[rev-vdW-DF2] HfTi₂Se₆ (hafnium titanium selenide) in C2/m: DOS within ~0.2 eV of EF = 0.245 states/eV per atom
[r2SCAN+D3(BJ)] ordered Ga₀.₇₅Al₀.₂₅P₀.₂₅As₀.₇₅ in P3m1, +2% (101̄0) biaxial strain, out-of-plane dimension fixed: average electron effective mass = 0.08 mₑ
[PBEsol+D3] H2TeNF5 in P21: calculated lowest direct band-gap energy E_dir = 2.477 eV
[PET-OMat-S (machine-learned potential)] LaCuCoP₂ (lanthanum copper cobalt phosphide) in I4̄m2: V/N = 16.2 Å^3/atom
[DFT (PBEsol)] intermetallic Ti₃Ru₄Zn in R3̄m: D_calc = 9.196 g/cm3, average nearest-neighbor distance = 2.571 angstrom, a-axis length = 4.294 angstrom, unit-cell edge length c = 20.81 angstrom, average distance from the Ti site to its first coordination shell = 2.752 angstrom
[N12] Nb₃Ti₄Ge₄ (niobium titanium germanide) in Immm, in the Nb₃Co₄Ge₄ lattice: DOS within ~0.4 eV of EF = 0.654 states/eV per atom
[DFT (PBEsol)] intermetallic Co₃RuPtNi₃ in Fmmm: total magnetic moment per atom = 0.93 μB per atom
[DFT (r2SCAN)] intermetallic SrAgAl₃Ga₃ in P4mm, (100) in-plane biaxial strain of -0.5%: E(ε) − E(0) = 0.363 meV per atom, average in-plane stress (tensile positive) = -0.636 GPa
[RPA@r2SCAN] ZrI₂ (zirconium iodide) in P3̄m1: total energy with respect to the R3m structure = 135.2 meV per atom
[DFT (PBEsol)] Ga2Al4AsP5 in P3m1: V/N = 20.7 Å^3/atom
[DFT (PBEsol)] MgCoC4N4Se4 in I-4: V/N = 21.0 Å^3/atom
[DFT (r2SCAN)] TiRh₄Zn₂Ge (titanium rhodium zinc germanide) in P4/mmm, (001) in-plane biaxial strain of -2%: a-axis length = 4.125 angstrom, unit-cell edge length c = 6.337 angstrom, D_calc = 10.21 g/cm3, average nearest-neighbor distance = 2.587 angstrom, distance from titanium to the closest atom in its first coordination shell = 2.630 angstrom, longest Ti–X distance (X = first-shell neighbor) = 2.630 angstrom
[WC] Cs₂LiScCl₆ (cesium lithium scandium chloride) in Fm3̄m (remark: doubtful): harmonic mean of the directional hole effective masses = 1.482 mₑ
[MACE-MPA-0+D3(BJ) (machine-learned potential)] CdBr₂ (cadmium bromide), ultrathin sheet, uniaxially strained in-plane by +2%, normal to a shortest lattice vector, remaining dimensions unchanged: frequency of the lowest Γ-point optical mode (negative values denote imaginary frequencies) = 62.60 cm^-1
[DFT (PBEsol)] LiAgCu₄Ga₂S₈ in Amm2, pressurized to 15 GPa: DOS within ~0.4 eV of EF = 0.490 states/eV per atom
[SevenNet-l3i5 (machine-learned potential)] L12 ZrIr₃ in Pm3̄m: longitudinal acoustic velocity (polycrystalline average) = 4.846 km/s, speed of sound (shear waves, polycrystal) = 2.431 km/s, Debye characteristic temperature from elastic data = 323.3 K
[hybrid DFT (HSE06)] MgTaAu6 in P4/mmm: bulk modulus B = 140 GPa
[TASK] Ir₂BiAsS₂ in P2₁: harmonic mean of the directional hole effective masses = 0.438 mₑ
[MACE-MPA-0 (machine-learned potential)] LaInGeN₂O₂ in P3m1: V/N = 16.6 Å^3/atom
[rev-vdW-DF2] MoTaS₄ (molybdenum tantalum sulfide) in P6̄m2: R(589 nm) = 35.01 %, RI at 589 nm = 3.803, absorption index k at 589 nm = 0.581, RI at 193 nm = 2.050, absorption index k at 193 nm = 2.301
[DFT (PBEsol)] intermetallic Ta₈Ru₃Cu₅ in P4mm: V/N = 15.0 Å^3/atom
[r2SCAN+D3(BJ)] Ar in Fm3̄m, pressurized to 4 GPa: VRH Poisson's ratio = 0.319 [expt.: Ar (solid, Fm-3m) at ambient pressure: Poisson's ratio = 0.27 (60 K, sonic)]
[BEEF-vdW] Li6AsBi in P-6m2 (remark: without LO-TO splitting): highest-frequency Γ mode without LO–TO splitting = 425 cm^-1
[vdW-DF2] intermetallic TiCoGa₂ in Cmcm: V/N = 15.4 Å^3/atom